DFT results

* FeNiTe<sub>2</sub> (P-3m1), (11-20)-plane biaxial strain: -3.6%: r²SCAN theoretical E<sub>g</sub> 0.0 eV
* rubidium hexafluoroarsenate (RbAsF<sub>6</sub>) (R-3): PBE+D3 (remark: doubtful: this method may have relaxed the cell to another structure than the given one) theoretical E<sub>g</sub> 4.4 eV